First-principles data

Crystal	Space group	Functional	Result	experiment
Sr₅P₄	#64	r2SCAN+rVV10	energy above the ground-state hull 0.0 meV per atom; cohesive energy E_c 3.96 eV/atom; theoretical density 3.77 g cm⁻³	-
Sc₂TaRh₃	#65	r2SCAN	interband contribution to ε_2 at 0.5 eV 67; interband contribution to ε_2 at 0.75 eV 38; interband contribution to ε_2 at 1 eV 26; interband contribution to ε_2 at 1.25 eV 19; interband contribution to ε_2 at 1.5 eV 17; interband contribution to ε_2 at 2 eV 12	-
Y₂CoAuAl₄	#38	r2SCAN	mean atomic volume 18.7 Å³ per atom	-
Rb₂Pd₃PtO₆	#166	r2SCAN	rubidium electric field gradient (V_zz) -10.1 ×10²¹ V/m²; η_Q(Rb) 0.00; modulus of the rubidium nuclear quadrupole coupling e²Qq/h 32.5 MHz; highest nuclear quadrupole resonance frequency of rubidium 16.3 MHz; oxygen electric field gradient (V_zz) -5.33 ×10²¹ V/m²; η_Q(O) 1	-
Cu₆SnWSe₈	#216	r2SCAN	computed E_g 0.38 eV	-
RaSrP₆	#8	r2SCAN + spin-orbit coupling	SOC-induced valence-band spin splitting 7 meV; conduction band spin-splitting energy 0.00 meV; conduction-band spin-splitting constant α 0.07 eV Å	-
K₂U₃TaO₁₂	#12	r2SCAN+U	computed E_g 1.48 eV	-
C₁₆H₁₈Cl₂O₂Sn	#2	r2SCAN+rVV10	m_e* 3.80 mₑ	-
Hf₅Co₂Te₂	#63	r2SCAN	mean atomic volume 20.3 Å³ per atom	-
Sr₃Cu₂O₄Cl₂	#139	r2SCAN	shear elastic modulus 46.7 GPa; Young's modulus 115 GPa; Poisson ratio 0.23; theoretical density 4.95 g cm⁻³; bulk modulus under hydrostatic loading 59.0 GPa; elastic anisotropy (universal index) 1.3	-
Na₆H₅F	#12	r2SCAN	average Bader charge of Na 0.84 e; average Bader charge of H -0.82 e; average Bader charge of F -0.92 e	-
C9H9NNaO7PS	P-1	r2SCAN+rVV10	modulus of the sulfur nuclear quadrupole coupling e²Qq/h 38.8 MHz; highest nuclear quadrupole resonance frequency of sulfur 21.3 MHz	-
RbLaMgBr₆	#163	r2SCAN+rVV10	ΔH_f -1.98 eV/atom	-
Y3Au4Al2	C2/m	r2SCAN	per-atom electron population of the occupied Y(4d) states 2.1; occupied Y 4d band centre relative to E_F -2.62 eV; per-atom electron population of the occupied Au(5d) states 9.6; occupied Au 5d band centre relative to E_F -5.21 eV; per-atom electron population of the occupied Al(3p) states 2.6; occupied Al 3p band centre relative to E_F -2.84 eV	-
anorthite (CaAl2Si2O8)	P-1	r2SCAN shifted to the HSE06 gap	long-wavelength limit of the optical refractive index n_∞ 1.57; optical dielectric constant 2.46; n(589 nm) 1.58; static electronic birefringence 0.017; double refraction for 589 nm light 0.017; ν_d 75	refractive index 1.59 (anorthite, at 589 nm, average index), size of the birefringence 0.013 (anorthite, at 589 nm, approximate value)
La₂CuAu	#31	r2SCAN	5d-projected local density of states at the Fermi level per eV per lanthanum atom 0.73; 4f-projected local density of states at the Fermi level per eV per lanthanum atom 0.083; 3d-projected local density of states at the Fermi level per eV per copper atom 0.047; 5d-projected local density of states at the Fermi level per eV per gold atom 0.043	-